compound; symmetry; system; method; remark; surface energy [J/m²]
UMoC2; Pnma; (100) surface, 11.2 Å film; PBEsol+D3(BJ)-ATM+SOC; doubtful: it includes the strain energy of another functional's geometry; 4.3
VMo3 (010); Immm, no. 71; slab thickness = 10.9 Å; DFT-HSE06; doubtful: it includes the strain energy of another functional's geometry; 3.3
Ti3Zn2Ga (100); Cmmm, no. 65; slab thickness = 4.0 Å; MACE-MPA-0 (machine-learned potential); -; 1.5
MnPt3Cu (001); Cmcm, no. 63; slab thickness = 3.9 Å; SevenNet-l3i5 (machine-learned potential); not the ground state; 1.7
Ca3InN3; P63/m; (0001) surface, 12.5 Å film; BLYP; doubtful: it includes the strain energy of another functional's geometry; 0.4
ordered Cs0.75Na0.25Te (010); Immm, no. 71; slab thickness = 9.7 Å; PET-MAD-S 1.6 (machine-learned potential); -; 0.3
Rb3LuF6 (010); C2/m, no. 12; slab thickness = 6.6 Å; HISS; doubtful: it includes the strain energy of another functional's geometry; 0.2
Li2Ba2PSb (11-20); P-6m2, no. 187; slab thickness = 7.0 Å; DFT-PBEsol; -; 0.7
TlCuHfS3; Cmcm; (110) surface, 7.1 Å film; DFT (LDA); doubtful: it includes the strain energy of another functional's geometry; 0.7
Y6GeTe3Se2 (010); C2/m, no. 12; slab thickness = 18.6 Å; WC; doubtful: it includes the strain energy of another functional's geometry; 0.9
Ga3AlN2P2 (11-20); R3m, no. 160; slab thickness = 7.0 Å; DFT-PBEsol; -; 0.6
SrMgSn (100); Pnma, no. 62; slab thickness = 4.0 Å; DFT-r2SCAN; -; 0.9
Y8Al (101); I4/mmm, no. 139; slab thickness = 8.7 Å; SCAN+rVV10; doubtful: it includes the strain energy of another functional's geometry; 1.2
ZrNi3Ge2 (10-10); P63/mmc, no. 194; slab thickness = 10.3 Å; r2SCAN+rVV10; doubtful: it includes the strain energy of another functional's geometry; 2.3
CaRhSb2; P4/nmm; (100) surface, 6.5 Å film; DFT-HSE06; doubtful: it includes the strain energy of another functional's geometry; 0.8
TiSnS4 (001); P21/c, no. 14; slab thickness = 9.1 Å; PET-OMAD-S (machine-learned potential); -; -0.1